Crystal; Symmetry; Case; Functional; Remark; Substitution energy [eV]
A15 niobium-germanium; -; Re_Nb center, 1 of 24 replaced; LDA; doubtful: it includes the strain energy of another functional's geometry; -0.1
Pt5ZnAs; P4/mmm; Al substituting for As, 1 in 4; GGA-PBEsol; -; -0.7
triclinic Ga₇N₂P₂As₃; P1; S_N center (site 2 of 2), 1 of 4 replaced; GGA-PBEsol; doubtful; -1.0
tetragonal Au₂Cu₂Sn intermetallic; I4mm; Cd_Au center (10-fold site), 1 of 10 replaced; N12; doubtful: it includes the strain energy of another functional's geometry; 0.1
orthorhombic AgAsS; Pnma; Bi_As center, 1 of 8 replaced; r²SCAN; -; 0.1
Ti₂AlC MAX phase; P6₃/mmc; Sc_Ti center, 1 of 16 replaced; GGA-PBEsol; -; 0.8
monoclinic CaH₂PbO₂Br₂; Cm; Cl_Br center (site 2 of 2), 1 of 8 replaced; PET-OMat-S (machine-learned potential); -; -0.4
monoclinic Sc₂Ag₃Ga₂ intermetallic; C2/m; Si_Ga center, 1 of 8 replaced; HSE; -; 0.0
monoclinic Ti₄TaRu intermetallic; C2/m; Hf_Ti center (next to 1 Ru), 1 of 24 replaced; MS-PBEl; doubtful: it includes the strain energy of another functional's geometry; 0.3
tetragonal Ti₂IrPtCu₂Al₂; P4̄m2; Pb_Al center, 1 of 8 replaced; PET-MAD-S 1.6 (machine-learned potential); -; 2.1
Al6PAs5; Cm; Ga substituting for Al (site 3 of 4), 1 in 18; r²SCAN+D4; doubtful: it includes the strain energy of another functional's geometry; 0.4
tetragonal Ta₅Rh intermetallic; P4/mmm; Mn_Ta center (site 2 of 3), 1 of 20 replaced; AM05; doubtful: it includes the strain energy of another functional's geometry; 0.8